{"compound": "amorphous InGaZnO4 quenched at 3 K/ps", "system": "O atom (bonded to 2 In, 1 Ga and 1 Zn; to 2 In and 1 Ga without the defect; 2.16 Å from the defect) at an O vacancy holding one H (charge -1; as H on metal; the missing O was bonded to 2 In and 1 Zn; nearest metals In at 1.8 Å, In at 1.8 Å, Zn at 2.0 Å, Ga at 3.0 Å and Ga at 3.4 Å)", "method": "LAK on r2SCAN geometries", "remark": "such values missed their lab check; a learned potential made the glass; metals trap two of the electrons, and in HSE06 such forms are almost never as stable as charge +1", "electric quadrupole coupling constant C_Q of the O-17 nucleus [MHz]": 3.04}
{"compound": "amorphous In-Ga-Zn-O (In:Ga:Zn = 1:2:1)", "system": "O atom (bonded to 1 In and 2 Ga; 2.99 Å from the defect) at interstitial H (charge -1; as H on metal; nearest metals Zn at 1.7 Å, In at 2.0 Å, In at 2.6 Å, Zn at 3.0 Å and Ga at 3.1 Å)", "method": "LAK on r2SCAN geometries", "remark": "such values missed their lab check; a learned potential made the glass; usually not the lowest form at this charge", "electric quadrupole coupling constant C_Q of the O-17 nucleus [MHz]": 4.38}
{"compound": "amorphous Ga2O3", "system": "O atom (bonded to 3 Ga; 3.17 Å from the defect) at interstitial H (charge -1; as a hydroxyl; nearest metals Ga at 2.4 Å, Ga at 2.5 Å, Ga at 2.5 Å, Ga at 2.6 Å and Ga at 2.7 Å)", "method": "LAK on r2SCAN geometries", "remark": "such values missed their lab check; a learned potential made the glass; metals trap two of the electrons, and in HSE06 such forms are almost never as stable as charge +1; includes a lasting rearrangement of the glass", "electric quadrupole coupling constant C_Q of the O-17 nucleus [MHz]": 4.76}
{"compound": "amorphous In-Ga-Zn-O (In:Ga:Zn = 1:3:6)", "system": "O atom (bonded to 1 In, 1 Ga and 2 Zn; 2.88 Å from the defect) at an O vacancy (charge 0; the missing O was bonded to 2 In, 1 Ga and 1 Zn; nearest metals Zn at 1.8 Å, In at 1.8 Å, Ga at 2.3 Å, In at 2.6 Å and Zn at 3.3 Å)", "method": "r²SCAN", "remark": "such values missed their lab check; a learned potential made the glass; it may ionize in a larger cell", "electric quadrupole coupling constant C_Q of the O-17 nucleus [MHz]": -2.65, "EFG tensor asymmetry": 0.77}
{"compound": "amorphous In-Ga-Zn-O (In:Ga:Zn = 2:1:1)", "system": "O atom (bonded to 3 In; 2.98 Å from the defect) at an O vacancy holding one H (charge +1; as H on metal; the missing O was bonded to 1 In, 1 Ga and 1 Zn; nearest metals Ga at 1.7 Å, Zn at 2.1 Å, In at 2.1 Å, In at 3.6 Å and In at 3.8 Å)", "method": "r²SCAN", "remark": "such values missed their lab check; a learned potential made the glass", "electric quadrupole coupling constant C_Q of the O-17 nucleus [MHz]": 5.22, "EFG tensor asymmetry": 0.16}
{"compound": "amorphous In-Ga-Zn oxide (In:Ga:Zn = 10:1:1)", "system": "O atom (bonded to 2 In, 1 Ga and 1 Zn; to 2 In and 1 Ga without the defect; 2.51 Å from the defect) at an O vacancy holding two H (charge +2; as one H on metal and a hydroxyl; the missing O was bonded to 2 In, 1 Ga and 1 Zn; nearest metals In at 2.1 Å, Zn at 2.2 Å, In at 2.2 Å, Ga at 2.4 Å and Ga at 3.7 Å)", "method": "LAK on r2SCAN geometries", "remark": "such values missed their lab check; a learned potential made the glass", "electric quadrupole coupling constant C_Q of the O-17 nucleus [MHz]": -2.91}
{"compound": "amorphous In-Ga-Zn oxide (In:Ga:Zn = 1:3:2)", "system": "O atom (bonded to 2 In and 1 Ga; 3.38 Å from the defect) at interstitial H (charge -1; as a hydroxyl; nearest metals Ga at 2.4 Å, In at 2.7 Å, In at 2.8 Å, Ga at 3.1 Å and Zn at 3.4 Å)", "method": "r²SCAN", "remark": "such values missed their lab check; a learned potential made the glass; metals trap two of the electrons, and in HSE06 such forms are almost never as stable as charge +1", "electric quadrupole coupling constant C_Q of the O-17 nucleus [MHz]": 4.33, "EFG tensor asymmetry": 0.80}
{"compound": "amorphous In-Ga-Zn-O (In:Ga:Zn = 4:2:3)", "system": "O atom (bonded to 3 In and 1 Ga; 3.74 Å from the defect) at an O vacancy holding one H (charge -1; as H on metal; the missing O was bonded to 2 In and 2 Zn; nearest metals Zn at 1.8 Å, Zn at 1.9 Å, In at 2.1 Å, In at 2.5 Å and Zn at 3.6 Å)", "method": "r²SCAN", "remark": "such values missed their lab check; a learned potential made the glass; it may ionize in a larger cell; metals trap two of the electrons, and in HSE06 such forms are almost never as stable as charge +1", "electric quadrupole coupling constant C_Q of the O-17 nucleus [MHz]": 1.81, "EFG tensor asymmetry": 0.66}
{"compound": "amorphous In-Ga-Zn-O (In:Ga:Zn = 5:1:3)", "system": "O atom (neighbours Zn at 1.98 Å (which has 4 O), In at 2.15 Å (6 O), In at 2.20 Å (6 O); 2.67 Å from the defect) at interstitial H (charge -1; as H on metal; nearest metals Zn at 1.7 Å, In at 1.8 Å, Zn at 2.6 Å, Zn at 3.1 Å and Ga at 3.2 Å)", "method": "r²SCAN", "remark": "such values missed their lab check; a learned potential made the glass; usually not the lowest form at this charge", "electric quadrupole coupling constant C_Q of the O-17 nucleus [MHz]": 5.10, "EFG tensor asymmetry": 0.22}
{"compound": "amorphous In-Ga-Zn oxide (In:Ga:Zn = 3:1:2)", "system": "O atom (bonded to 3 In and 1 Ga; 3.18 Å from the defect) at interstitial H (charge -1; as H on metal; nearest metals In at 1.7 Å, Ga at 2.9 Å, In at 3.0 Å, In at 3.4 Å and In at 3.4 Å)", "method": "HSE06 on r2SCAN geometries", "remark": "such values missed their lab check; a learned potential made the glass; usually not the lowest form at this charge", "electric quadrupole coupling constant C_Q of the O-17 nucleus [MHz]": -3.10}
{"compound": "non-crystalline Ga-Zn oxide of metal composition Ga:Zn = 2:1", "system": "O atom (bonded to 2 Ga and 1 Zn at 1.80 to 2.02 Å), pristine structure from quench run 2", "method": "LAK on r2SCAN geometries", "remark": "such values missed their lab check; a learned potential made the glass", "electric quadrupole coupling constant C_Q of the O-17 nucleus [MHz]": -4.47}
{"compound": "amorphous In-Ga oxide (In:Ga = 1:1)", "system": "O atom (bonded to 1 In and 2 Ga at 1.86 to 2.07 Å), defect-free, quenched sample 1", "method": "r²SCAN", "remark": "such values missed their lab check; a learned potential made the glass", "electric quadrupole coupling constant C_Q of the O-17 nucleus [MHz]": 5.69, "EFG tensor asymmetry": 0.53}
{"compound": "non-crystalline In-Zn oxide of metal composition In:Zn = 1:1", "system": "O atom (bonded to 4 Zn at 1.91 to 2.10 Å), pristine structure from quench run 2", "method": "r2SCAN with semicore states", "remark": "such values missed their lab check; a learned potential made the glass; the sign means little, as η is near 1", "electric quadrupole coupling constant C_Q of the O-17 nucleus [MHz]": 1.87}